DFT results

When interstitial H in amorphous In-Al-Zn oxide (In:Al:Zn = 3:1:2) is calculated with HSE06 + transition-state theory with r²SCAN prefactors (remark: a learned potential made the glass; the activation energy is too high, to judge by measurements on In-Ga-Zn oxides), the standard deviation over samples of the activation energy of the defect's diffusivity (charge +1, 100 to 400 °C) is 0.16 eV. We ran HISS + transition-state theory with r²SCAN prefactors on interstitial H in amorphous InGaZnO4 (cooled at 270 K/ps) (remark: a learned potential made the glass; the activation energy is too high, to judge by measurements) and found that its standard deviation over samples of the activation energy of the defect's diffusivity (charge +1, 100 to 400 °C) is 0.24 eV.